Calculated properties

Compound, Space group, Functional, Bulk modulus from hydrostatic compression [GPa]
tetragonal Sr3Ga2O6, I4/mmm, "r2SCAN, under hydrostatic pressure", 126
MnGa3, P42/mnm, "r2SCAN, under hydrostatic pressure", 80
rhombohedral ScAl2CON, R-3m, "r2SCAN, under hydrostatic pressure", 191
cubic Co2MnAl, Fm-3m, "r2SCAN, under hydrostatic pressure", 195
Mn2ZnGa, P4/mmm, "r2SCAN, under hydrostatic pressure", 90
D019 Mn3Ga, P63/mmc, "r2SCAN, under hydrostatic pressure", 84.3
Pb3AsI3, P21/m, "r2SCAN+rVV10, under hydrostatic pressure", 23
half-Heusler LiCdAs, F-43m, "r2SCAN, under hydrostatic pressure", 52.5